DFT results

PtV2S4Se2 (C2/m) / r²SCAN+D3(BJ) / volume 18 Å³/atom
ZnSnP2 (P-4m2) / r2SCAN meta-GGA / volume 23 Å³/atom